formula	symmetry	case	theory	remark	result
Al2PSbO8	No. 65	-	HSE	-	computed minimum direct energy gap 3.978 eV
Na2CdSTe	No. 156	+2.25% shear deformation between [1-100] and [0001]	mBJ	-	computed E_gap 2.6 eV
TiNbMoPt	No. 216	at the lattice parameters of TiNbMoCo	GGA-PBEsol	without LO-TO splitting	highest Γ-point phonon frequency 263 cm^-1
Cu2Ag2SnSb	No. 99	-	MACE-MPA-0 (machine-learned potential)	-	C44 20.41 GPa; Hill-averaged Poisson ratio 0.376; speed of sound (longitudinal, polycrystalline) 3.434 km/s; S-wave velocity of the polycrystalline material 1.532 km/s; Debye temperature (elastic) 193.9 K
WNbZrSnS8	P-1	-	SG4	-	mean atomic volume 21 Å^3/atom
AlBN2	No. 7	-	rev-vdW-DF2	-	computed E_gap 2.7 eV
Rb2PdF2Br2	No. 25	-	PET-MAD-S 1.6 (machine-learned potential)	-	mean atomic volume 27 Å^3/atom
AgBO2	No. 12	-	rev-vdW-DF2	without LO-TO splitting	highest Γ-point phonon frequency 1207 cm^-1